Computed values

Within PBEsol, SnPt2SiS2 (space group P2_1, monoclinic) is found to have an E_f of -0.69 eV atom⁻¹.
Cu2CaSiAs (space group I4mm, tetragonal) was studied in PBEsol, where its E_f equals -0.51 eV atom⁻¹.
Pb4SeTe3 (space group P4/mmm, tetragonal) was studied in HSE06, where its E_f equals -0.48 eV atom⁻¹.
Within PET-OMat-S (machine-learned potential), HgCP2 (space group P2_1/c, monoclinic) (remark: doubtful: it includes the strain energy of another functional's geometry) is found to have an E_f of 0.61 eV atom⁻¹.
Ga2Ag2Pt3Pd (space group I4mm, tetragonal) was studied in PBEsol, where its E_f equals -0.42 eV atom⁻¹.
Within MACE-MPA-0 (machine-learned potential), SnPb2MgSe2S2 (space group P2/m, monoclinic) is found to have an E_f of -0.66 eV atom⁻¹.
BiSr2SbO6 (space group R-3, rhombohedral) was studied in MACE-MPA-0 (machine-learned potential), where its E_f equals -2.21 eV atom⁻¹.
Within HSE06, Fe2Pt2Co (space group I4mm, tetragonal) is found to have an E_f of -0.47 eV atom⁻¹.